First-principles data

Ru(0001)-(2×2)-O (0.25 ML, hcp sites) after adsorption of 11.9 F/nm², 1.01 nm² surface cell / r2SCAN+rVV10 (remark: a rebuilt layer, which a real surface needn't reach) / mean net atomic charge (Bader) of added F with 1 Ru neighbors: -0.52 e / average F-Ru distance for added F with 1 bonded Ru neighbors: 1.859 angstrom
tBuOH adsorbed on bare monoclinic HfO2(-111), adsorbed as the whole molecule, 0.76 per square nanometre / r2SCAN+rVV10 (remark: at best metastable, as a reacted form is lower in r2SCAN+rVV10) / E_def,surf: 0.53 eV / adsorbate contribution to the deformation energy: 0.21 eV / E_int between the deformed adsorbate and surface: -2.44 eV / change in nonlocal dispersion energy on adsorption: -0.43 eV
Σ33 (441)[1-10] symmetric tilt grain boundary in rock-salt MgO / PBEsol (remark: not checked against measurements) / work of separation of the interface: 1.91 J/m^2
gaseous Ga(NEt2)3, name: tris(diethylamido)gallium / ωB97M-V//ωB97X-D3(BJ) / gallium 4p content of the orbital containing the added electron in the relaxed negative ion: 41 % / nitrogen 2p content of the orbital containing the added electron in the relaxed negative ion: 23 % / gallium 4s content of the orbital containing the added electron in the relaxed negative ion: 20 % / hydrogen 1s content of the orbital containing the added electron in the relaxed negative ion: 5 % / carbon 2p content of the orbital containing the added electron in the relaxed negative ion: 4 % / excess-electron orbital weight outside the occupied free-atom shells (relaxed anion): 4 %
gaseous HfH(NMe2)⁺, doublet, cation of: (dimethylamido)hydridohafnium / ωB97X-D3(BJ) / Hf–H distance (center to ligand): 1.812 angstrom / hafnium–nitrogen distance: 1.922 angstrom / H–Hf–N valence angle: 106 degrees
ferroelectric Pca21-phase Hf0.5Zr0.5O2 with uncompensated V_O (1.56% of O sites), (111) film, biaxial strain ε = -2%, one quasi-random cation arrangement in a Hf16Zr16O63 cell / r2SCAN+rVV10 (remark: not checked against measurements) / theoretical bandgap (counting any defect levels): 1.73 eV
substitutional N on the O site in amorphous In-Ga-O (In:Ga = 3:1), O position with first-shell In at 2.06, 2.07, 2.10 Å in the undefected host, E_F at the CB minimum, (1/2)N2 and (1/2)O2 as energy references / DD-PBE0 (remark: a learned potential made the glass; not checked against measurements, and a related check on crystals missed; a single hole may be bound too weakly; one site in one model) / charged-state formation energy (q = 0): 4.64 eV
bilayer ZrSe2 in the antiparallel AbC CbA configuration, biaxial strain ε = -2%, site order: bottom to top, uppercase = anion / optB86b-vdW (remark: not checked against measurements; rough, as the gap is nearly or fully closed; sensitive to the choice of valence shells) / E_tot − E_tot(AbC AcB stacking): 68.96 meV per unit cell / vdW gap d_vdW (atomic plane to atomic plane): 3.546 angstrom
alpha-Al2O3 [No. 167], sulfur replacing oxygen (S_O), electrically neutral / r2SCAN / minimum principal value of the onsite force-constant tensor Φ_ii of the sulfur atom: 13.1 eV/Å² / middle eigenvalue of the on-site force-constant matrix of S: 30.1 eV/Å² / largest eigenvalue of the on-site force-constant matrix of S: 41.0 eV/Å²
amorphous InGaZnO4 (cooled at 270 K/ps), O atom (bonded to 2 Ga and 1 Zn; 3.68 Å from the defect) at an O vacancy (charge +2; the missing O was bonded to 2 Ga and 1 Zn; nearest metals Ga at 2.1 Å, Ga at 2.7 Å, Zn at 2.7 Å, Ga at 3.4 Å and Zn at 3.9 Å) / LAK on r2SCAN geometries (remark: such values missed their lab check; a learned potential made the glass) / ¹⁷O quadrupolar coupling constant C_Q: 4.08 MHz
diamond cubic Si, substitutional rhenium (Re_Si), μ_tot(q = 0) = 1 μB, μ_tot(q = -1) = 0 μB / DD-r2SCAN + one-dimensional multiphonon theory with HSE06 coupling (remark: from an extrapolated curve; other routes probably dominate; depends on where the coupling is taken; such values missed their lab check badly, and real capture can be far faster) / σ_p (direct multiphonon, 300 K, q = -1): 2.4e-23 cm²
α-quartz SiO2, interstitial nitrogen atom (N_i), charge 0, C1 symmetry, atom: the defect's N, with 1 O and 2 Si as neighbours / r2SCAN / largest principal self-force constant with all other atoms frozen: 50.1 eV/Å² / on-site force constant along the intermediate principal axis (all other atoms fixed): 45.0 eV/Å² / self-force constant along the softest principal axis with the rest of the lattice frozen: 6.68 eV/Å²
amorphous SiO2 on amorphous InGaZnO4 (model 2), Ga atom (bonded to 4 O at 1.80 to 1.89 Å; 6.4 Å into the amorphous InGaZnO4 from the interface) in a stack / r2SCAN ΔSCF on HSE06 geometries (remark: atoms' shifts narrowly missed their lab check; one small model of the interface) / Ga 2p core-electron binding energy shift (ΔCEBE), with the a-InGaZnO4 interior average set to zero: -0.02 eV
amorphous HfO2 and amorphous SiO2 between TiN(001) electrodes with 1.7 more O per nm², Ti atom (bonded to 5 N at 2.02 to 2.16 Å and 1 F at 2.23 Å; bonded to the added F; in the electrode's outer plane against the amorphous SiO2) at F on O's site (2.1 Å into the amorphous SiO2 from the electrode's outer plane) in a stack / LAK ΔSCF on r2SCAN geometries (remark: atoms' shifts narrowly missed their lab check; one small model of the interface) / Ti 2p core-level shift relative to the same atom in the defect-free structure: -0.76 eV
interstitial H in amorphous In-Ga oxide (In:Ga = 2:1), mean over sites, Fermi level at the conduction band minimum, against ½H2 / HSE06 (relaxed in HSE06) (remark: a learned potential made the glass; not checked against measurements) / charged-state formation energy (q = +1): -0.90 eV / q = -1 formation energy (hydride-only data for q = -1): 1.33 eV
bare Mo(110), one impact of a neutral 25 eV Ar atom, incident along the normal, on a line that passes 1.56 Å from Mo at the top and 1.68 Å from Mo at the top, slab at 0 K, depths below the host's highest atom, negative above it / r2SCAN molecular dynamics (remark: one trajectory, not a mean) / projectile depth d(t = 1.2 fs): -3.92 angstrom / projectile depth d(t = 7.1 fs): -3.27 angstrom / projectile depth d(t = 13 fs): -2.62 angstrom / projectile depth d(t = 19 fs): -1.97 angstrom / projectile depth d(t = 25.3 fs): -1.33 angstrom / projectile depth d(t = 32.8 fs): -0.70 angstrom
the gas-phase dissociative electron attachment e⁻ + PdH2 → PdH + H⁻ / CCSD(T)//ωB97X-D3(BJ) (remark: not checked against measurements; a species has a lower, rearranged form) / 0 K thermochemical threshold energy: 0.36 eV
a-Ta2O5 slab with 4.7 surface OH per nm², tetrakis(dimethylamido)hafnium adsorbed on a full inhibitor layer of butanethiol (bound by BuSH + OH* → C4H9S* + H2O; 3.1 per nm²), 1.27 nm² supercell, gas pressure 10 Pa / transition-state theory on ωB97M-V//r2SCAN+rVV10 (remark: not checked against measurements; one patch of a glass that a learned potential made; the slab has a lower form; with estimated vibrations) / log10 of the equilibrium fractional coverage by the intact molecule at 250 °C, ignoring reactions: -4.4
OH-terminated wz-CoO(0001), 5.7 bridge-bonded OH per nm², a model for cobalt's native oxide, reaction MoCl5 → MoCl5* (between the inhibitors) at a full inhibitor layer of acetic acid (bound by AcOH + OH* → C2H3O2* + H2O; 5.7 per nm²), less one molecule per cell,, 1.40 nm² supercell, gas pressure 10 Pa / transition-state theory on r2SCAN+rVV10 (remark: not checked against measurements; from a constrained structure, not a true saddle; its electronic state is in doubt; the top may be a constrained point on the way into the layer; with estimated vibrations) / base-10 logarithm of the Arrhenius A factor for reaction from the adsorbed precursor state in s⁻¹ at 400 °C: 13.2 / log10 k_fwd (k_fwd in s⁻¹, adsorbed reactant) at 400 °C: 10.2
pristine W(110), reaction HfCp2Me2 → Hf(C5H5)2Me* + Me* (HfCp2Me2 = bis(cyclopentadienyl)dimethylhafnium) at a full inhibitor layer of ethanol (bound by EtOH → C2H5O* + ½ H2; 6.7 per nm²), less one molecule per cell,, 1.48 nm² supercell / rev-vdW-DF2//r2SCAN+rVV10 (remark: not checked against measurements; an unconfirmed saddle; the reference layer relaxed to a lower form) / transition-state energy referenced to the reactants at infinite separation: 1.88 eV / activation energy from the adsorbed state: 2.44 eV / increase in TS energy caused by the inhibitor, relative to the uninhibited surface, each at its best site: 3.76 eV
second transition state (TS2) for breaking the Si-N bond of the Si3N4 model cluster Si(NH2)3-NHSiH3 with NH3 in water, 3 further explicit waters, etchant at 1 mol/L, associative path; at this point: H transfer / B3LYP-D4/C-PCM / length of the Si–N bond to the leaving group: 1.917 angstrom / imaginary-mode frequency ν_i (magnitude): 781 cm-1
gas-phase dissociative electron attachment e⁻ + InMe2(CH2Ph) → InMe(CH2Ph)⁻ + CH3 / B2GP-PLYP-D3(BJ)//ωB97X-D3(BJ) (remark: not checked against measurements) / 0 K thermochemical threshold energy: 0.94 eV
O vacancy with added 2 H near the interface of Si4O5N2 on Si(001), in the amorphous Si4O5N2, 0.3 Å away from interface 1 / r2SCAN (remark: one site in one model; one charge is only metastable; the passivant doesn't stay bonded at the defect; the same calculation in HSE06 missed its lab check) / E_t − E_v (+2/+1), Si: -0.07 eV / E_t − E_v (+2/0), Si: -0.95 eV / E_t − E_v (+1/0), Si: -1.82 eV
interstitial N atom beneath the IrSi(011) surface with Si termination, axes b < a < c, 1.3 N atoms/nm², most stable site 2.15 to 4.3 Å deep / rev-vdW-DF2 (remark: a whole plane shifted sideways, so it may depend on the slab's size) / Δr_max (host atoms): 0.71 angstrom / elastic energy of the host crystal: 1.35 eV